Simulation summary

At the r²SCAN level, SnO2 in P4_2/mnm (rutile-type, [001] uniaxial tension, all other stress components relaxed) (remark: on a k-mesh that may miss the band edges) shows a theoretical bandgap under a tensile strain of 12.5% of 1.03 eV, a theoretical bandgap under a tensile strain of 15% of 0.96 eV, a theoretical bandgap under a tensile strain of 17.5% of 0.93 eV and a theoretical bandgap under a tensile strain of 20% of 0.91 eV.
At the HSE06 on r2SCAN geometries level, LiF in Fm-3m (under [110] uniaxial tensile stress) (remark: past the first instability in r2SCAN; on a coarse k-mesh that may miss the band edges) shows a bandgap at the r2SCAN peak stress of 9.54 eV.
According to HSE06 on r2SCAN geometries, an ordered alloy with Te on 1 of 16 Si sites in Si in Fd-3m (neutral Si15Te cell of symmetry R3m, in tension along [111], other stresses relaxed) (remark: the cell distorts with no load, and only one orientation of that was followed; a metastable form, as the cell has a lower one with no load; on a coarse k-mesh that may miss the band edges) has a bandgap between the highest occupied and lowest unoccupied states at the maximum of the r2SCAN stress–strain curve (zero if the guest species contributes free carriers) of 0.00 eV.
According to r²SCAN, an ordered alloy with Sc on 1 of 4 Ga sites in GaN in P63mc (wurtzite structure, neutral Ga3ScN4 cell of symmetry P3m1, Sc fills whole (0001) planes, in shear on (10-10) along [-12-10], other stresses relaxed) (remark: a metastable form, as the cell has a lower one with no load; on a k-mesh that may miss the band edges) has a theoretical band gap at 17.5% shear strain (highest occupied to lowest unoccupied level, zero if the dopant adds carriers) of 1.94 eV, a theoretical band gap at 21% shear strain (highest occupied to lowest unoccupied level, zero if the dopant adds carriers) of 1.85 eV, a theoretical band gap at 23.1% shear strain (highest occupied to lowest unoccupied level, zero if the dopant adds carriers) of 1.81 eV, a theoretical band gap at 24.5% shear strain (highest occupied to lowest unoccupied level, zero if the dopant adds carriers) of 1.78 eV, a theoretical band gap at 26.2% shear strain (highest occupied to lowest unoccupied level, zero if the dopant adds carriers) of 1.76 eV and a theoretical band gap at 28% shear strain (highest occupied to lowest unoccupied level, zero if the dopant adds carriers) of 1.74 eV.
According to HSE06 on r2SCAN geometries, GeTe in R3m (polar rhombohedral, tensile loading along [10-1-1] with the other five stress components relaxed) (remark: on a coarse k-mesh that may miss the band edges) has a bandgap at the r2SCAN peak stress of 0.62 eV.
According to r²SCAN, cleavage fracture along a (01-12) sheet of H_i defects in Al2O3 in R-3c (corundum structure, 4.1 H/nm² (1 per primitive surface cell), charge-neutral cell, cleaved between atomic planes spaced 1.35 Å apart, both surfaces O-terminated) (remark: on a k-mesh that may miss the band edges) has a theoretical energy gap Eg with the separation across the cleavage plane rigidly increased by 2.2 Å of 1.85 eV.
According to HSE06 on r2SCAN geometries, BAs in F-43m (in compression along [110], other stresses relaxed) (remark: on a coarse k-mesh that may miss the band edges) has a bandgap at the r2SCAN peak stress of 0.00 eV.
At the r²SCAN level, AlAs in F-43m (under [211] uniaxial tensile stress) (remark: on a k-mesh that may miss the band edges) shows a theoretical bandgap under a tensile strain of 12.5% of 1.01 eV, a theoretical bandgap under a tensile strain of 15% of 0.72 eV, a theoretical bandgap under a tensile strain of 17.5% of 0.48 eV, a theoretical bandgap under a tensile strain of 20% of 0.33 eV and a theoretical bandgap under a tensile strain of 22.5% of 0.24 eV.